With r2SCAN+rVV10, we obtain for K2Ge3O7 [Cmc2_1] a density of 3.27 g/cm³ and a cohesive energy of 4.69 eV/atom.